Calculated properties

At the WC level, SnGeO4 (P2/c, No. 13) ((001)-plane biaxial strain: +1%) shows an E(ε) − E(0) of 2.264 meV atom⁻¹ and a mean in-plane stress σ_∥ (positive = tensile) of 3.273 GPa.
According to SCAN, ScIrSi3 (I4mm, No. 107) (remark: doubtful: it includes the strain energy of another functional's geometry) has a ΔE_f of -0.69 eV atom⁻¹.
At the PBE+D3(BJ) level, AlB3N4 (P-6m2, No. 187) (under 6 GPa pressure) shows a volume change of -12.25 %.
According to LDA, PdTa2S2Se4 (C2/m, No. 12) (remark: doubtful: it includes the strain energy of another functional's geometry) has a ΔE_f of -0.79 eV atom⁻¹.